DFT results

We ran ωB97M-V/SMD//B3LYP-D4 on the third activated complex of the reaction in which H3PO4 splits the indium–oxygen bond of In(OH)2(H2O)-OIn(OH)2(H2O) (a cluster mimicking In2O3) in aqueous solution (3 further explicit waters, etchant at 1 mol/L, a path on which the metal first binds the new group; at this point: In-O forms) and found that its Wiberg bond index of the In–O bond to the leaving group is 0.36, its charge of the central In in Knizia's intrinsic atomic orbital scheme is 1.55 e, its leaving O atom charge (IAO) is -0.90 e and its In-O Wiberg bond order (forming bond) is 0.14.